DFT results

Compound; Case; Method; Remark; Standard reduction potential vs SHE [V]
aqueous half-reaction [V(H2O)6]³⁺ + e⁻ ⇌ [V(H2O)6]²⁺; -; r²SCAN-D4/SMD//B3LYP-D4 with no outer waters and a literature proton hydration energy; "the same calculation in ωB97M-V/SMD missed its lab check; the method's mean absolute error on like measurements is 0.26 V"; 0.38
aqueous half-reaction [TeOF5]⁻ + 2 H⁺ + 2 e⁻ ⇌ [TeF5]⁻ + H2O; -; LC-ωPBE-D3(BJ)/SMD//B3LYP-D4 with no outer waters; "the same calculation in ωB97M-V/SMD missed its lab check; the method's mean absolute error on like measurements is 0.44 V"; 1.33
aqueous half-reaction [CrO2F(OH)] + 2 H2O + 3 H⁺ + 3 e⁻ ⇌ [CrF(OH)2(H2O)3]; -; ωB97M-V/SMD//B3LYP-D4 with no outer waters; "this method missed its lab check; the method's mean absolute error on like measurements is 0.49 V"; 1.50
aqueous half-reaction [Cu(H2NSO3)(H2O)5]⁺ + e⁻ ⇌ [Cu(H2NSO3)(H2O)3] + 2 H2O; ligand, in any protonation state: sulfamate; PBE0-D3(BJ)/SMD//B3LYP-D4 with no outer waters and a literature proton hydration energy; "the same calculation in ωB97M-V/SMD missed its lab check; the method's mean absolute error on like measurements is 0.38 V"; 0.50
aqueous half-reaction [VOF2(HF)(H2O)2]⁺ + e⁻ ⇌ [VF3(OH)(H2O)2]; -; r²SCAN-D4/SMD//B3LYP-D4 with no outer waters and a literature proton hydration energy; "the same calculation in ωB97M-V/SMD missed its lab check; the method's mean absolute error on like measurements is 0.26 V"; 1.46
aqueous half-reaction [VOCl(OH)(H2O)2] + e⁻ ⇌ [VCl(OH)3(H2O)]⁻; -; r²SCAN-D4/SMD//B3LYP-D4 with no outer waters and a literature proton hydration energy; "the same calculation in ωB97M-V/SMD missed its lab check; the method's mean absolute error on like measurements is 0.26 V"; -0.38
aqueous half-reaction [CeF4(H2O)4] + e⁻ ⇌ [CeF4(H2O)4]⁻; -; ωB97M-V/SMD//B3LYP-D4 with 12 explicit outer waters; the method's mean absolute error on like measurements is 0.19 V; 0.95
aqueous half-reaction [Ru(NH3)(H2O)5]⁴⁺ + e⁻ ⇌ [Ru(NH3)(H2O)5]³⁺; -; LC-ωPBE-D3(BJ)/SMD//B3LYP-D4 with no outer waters and a literature proton hydration energy; "the same calculation in ωB97M-V/SMD missed its lab check; the method's mean absolute error on like measurements is 0.44 V"; 2.93
the aqueous half-reaction [MoO2Cl2(H2O)2] + H⁺ + e⁻ ⇌ [MoOCl2(OH)(H2O)2]; -; PBE0-D3(BJ)/SMD//B3LYP-D4 with 12 explicit outer waters; the method's mean absolute error on like measurements is 0.19 V; 0.63
aqueous half-reaction [WO3(OH)]⁻ + 2 H2O + e⁻ ⇌ [WO(OH)5]²⁻; -; ωB97M-V/C-PCM//B3LYP-D4 with no outer waters and a literature proton hydration energy; the same calculation in ωB97M-V/SMD missed its lab check; -1.69
aqueous half-reaction [RuF3(OH)(H2O)2] + H⁺ + e⁻ ⇌ [RuF3(H2O)3]; -; PBE0-D3(BJ)/SMD//B3LYP-D4 with no outer waters; "the same calculation in ωB97M-V/SMD missed its lab check; the method's mean absolute error on like measurements is 0.38 V"; 0.61
the aqueous half-reaction [CrO3F2]²⁻ + H2O + 3 H⁺ + 3 e⁻ ⇌ [CrF2(OH)3(H2O)]²⁻; -; r²SCAN-D4/SMD//B3LYP-D4 with no outer waters; "the same calculation in ωB97M-V/SMD missed its lab check; the method's mean absolute error on like measurements is 0.26 V"; 0.70